crystal & method & remark & Cahill-Pohl minimum thermal conductivity at 300 K [W/(m K)] & Cahill-Pohl minimum thermal conductivity at high temperature [W/(m K)] & longitudinal speed of sound [km/s] & transverse speed of sound [km/s] \\
\hline
a-(La$_{2}$O$_{3}$)$_{0.444}$(TiO$_{2}$)$_{0.421}$(Al$_{2}$O$_{3}$)$_{0.06}$(HfO$_{2}$)$_{0.075}$ & r2SCAN+rVV10 & a learned potential made the glass & 0.83 & 0.91 & 4.84 & 2.45 \\
a-(SiO$_{2}$)$_{0.913}$(Al$_{2}$O$_{3}$)$_{0.087}$ & r2SCAN+rVV10 & a learned potential made the glass & 1.0 & 1.2 & 5.86 & 3.50 \\
a-La$_{0.6}$Zr$_{0.4}$O$_{1.576}$N$_{0.083}$ & r2SCAN+rVV10 & a learned potential made the glass & 0.79 & 0.87 & 4.80 & 2.44 \\
a-C$_{81}$H$_{19}$ (at.%, ρ = 2.819 g/cm³) & r2SCAN+rVV10 & a learned potential made the glass; the glass is under strong stress & 1.9 & 5.6 & 14.8 & 9.01 \\